First-principles data

Al1 Cu1 Pt2 (No. 123), point defect Au(Cu), site fraction 1/8 by PBEsol => DOS within ~0.4 eV of EF 0.212 states/eV per atom
Pt (Fm-3m), (110) surface, 9.7 Å film by r2SCAN => specific surface energy 2.08 J/m^2 [measured: Pt (Fm-3m): mean surface energy = 2.28 J/m² (solid at melting point)]